Calculated properties

| crystal | case | method | remark | binding energy of the Cu 2p3/2 photoemission line (zero at the Fermi level, calibrated using one measured line) [eV] | ΔE<sub>B</sub>(Cu 2p3/2) relative to the substrate line [eV] |
|---|---|---|---|---|---|
| clean Cu(100) surface | surface Cu atom (bonded to 8 Cu, and to N of the adsorbate; 0.2 Å above the adsorbate-free surface's top heavy atom; one of 3 alike) beside the adsorbed product of the step Ti(NMe2)4 → Ti(NMe2)3* + NMe2*, coverage 0.99 per nm² | RPBE ΔSCF on r2SCAN+rVV10 geometries | its lab check passed, but had no case like this; the product may have lower forms | 932.39 | -0.42 |